DFT results

Crystal, Space group, Case, Functional, Result
Y₂Al₃N₅, R3̄m, constrained to the Y₂Sc₃N₅ lattice, AM05, computed band gap 0.94 eV
GaAl₂N₃, Cmc2₁, under biaxial strain of -0.8% in the (001) plane, PBEsol, static dielectric constant 9.1